Simulation summary

Q: What does PET-OMAD-S (machine-learned potential) give for TiV2WN4 (P3m1, No. 156) (remark: without LO-TO splitting)?
A: The top zone-centre optical mode is 659 cm⁻¹.

Task: estimate the DFT (PBEsol) result for In4N2PSb (P3m1, No. 156) (biaxially strained by -2% in the (0001) plane).
Answer: lowest ω_opt(Γ) (< 0 if imaginary) 17.13 cm⁻¹